First-principles data

* double perovskite NaSm2IrO6, 193Ir Mössbauer effect: DFT-r2SCAN δ_IS (Ir, rel. to Ir metal) 0.02 mm/s, QS(Ir) 4.44 mm/s, principal EFG component V_zz at the Ir site 28.6 ×10²¹ V/m², iridium electric field gradient (EFG) asymmetry parameter 0.20
* InRhIrO6 (#163), 193Ir Mössbauer effect: DFT-r2SCAN δ_IS (Ir, rel. to Ir metal) 0.10 mm/s, QS(Ir) 1.29 mm/s, principal EFG component V_zz at the Ir site 8.40 ×10²¹ V/m², iridium electric field gradient (EFG) asymmetry parameter 0.00